Computed values

| Formula | Symmetry | System | Method | Result |
|---|---|---|---|---|
| orthorhombic TaNb2Ru5(1 0 0) surface | Pbam | 10.8 Å film | HISS | N(E) within ~0.2 eV of E_F 0.324 states/eV per atom |
| hexagonal Mg3Pd2Ag3 | P-62m | - | LDA | N(E) within ~0.2 eV of E_F 0.338 states/eV per atom |
| Ti2IrRh | Cmcm | (001) surface, 4.3 Å film | BEEF-vdW | N(E) within ~0.2 eV of E_F 1.040 states/eV per atom |
| NbNi2 | - | (001) film, about 11 Å thick (on the ordered crystal's own axes), with Ti for the outermost Nb | r2SCAN | N(E) within ~0.2 eV of E_F 0.602 states/eV per atom |
| Ta7Cr6 | R-3m | (10-11) surface, 12.6 Å film | PBEsol | N(E) within ~0.2 eV of E_F 1.067 states/eV per atom |
| tetragonal Co3PdNi2 | P4/mmm | - | PBEsol | N(E) within ~0.2 eV of E_F 1.226 states/eV per atom; spin polarization around the Fermi energy -75.10 %; Voigt–Reuss–Hill shear modulus 109.7 GPa; Hill Young's modulus E_H 283.5 GPa; second-order elastic constant C11 417.9 GPa; second-order elastic constant C12 99.59 GPa |
| tetragonal CoPd2Al3(1 0 1) surface | P4/mmm | 11.1 Å film | PBEsol | N(E) within ~0.2 eV of E_F 0.473 states/eV per atom; highest spin moment of any atom 0.055 μB; spin polarization around the Fermi energy 3.21 % |
| tetragonal LaRhP(1 1 0) surface | I4_1md | 5.8 Å film | HSEsol+SOC | N(E) within ~0.2 eV of E_F 0.438 states/eV per atom |
| monoclinic Hf2CoAu(0 1 0) surface | P2_1/m | 8.3 Å film | r2SCAN | N(E) within ~0.2 eV of E_F 0.748 states/eV per atom |
| orthorhombic Y3AlSe2(0 0 1) surface | Immm | 19.0 Å film | HSE06 | N(E) within ~0.2 eV of E_F 0.193 states/eV per atom |
| tetragonal Ag9Cu(1 1 0) surface | P4/m | 13.5 Å film | LDA | N(E) within ~0.2 eV of E_F 0.288 states/eV per atom |
| hexagonal ZrCu2Ga(10-10) surface | P6_3/mmc | 7.2 Å film | SG4 | N(E) within ~0.2 eV of E_F 0.561 states/eV per atom |
| tetragonal CaMnRhP2 | I-4m2 | - | HSE06 | N(E) within ~0.2 eV of E_F 0.273 states/eV per atom |
| orthorhombic W2MoVO8(0 1 0) surface | Cmmm | 6.8 Å film | PBEsol | N(E) within ~0.2 eV of E_F 0.421 states/eV per atom; spin polarization around the Fermi energy -10.01 %; highest spin moment of any atom 0.741 μB |
| tetragonal MnFe3 | P4/mmm | - | r2SCAN | N(E) within ~0.2 eV of E_F 0.581 states/eV per atom; average band velocity magnitude at E_F 3.253 10⁵ m/s; spin polarization around the Fermi energy 26.13 %; highest spin moment of any atom 2.625 μB |
| Co3PtNi2 | - | (100) film, about 11 Å thick (on the ordered crystal's own axes) | PBEsol | N(E) within ~0.2 eV of E_F 1.175 states/eV per atom; spin polarization around the Fermi energy -68.48 %; highest spin moment of any atom 1.921 μB |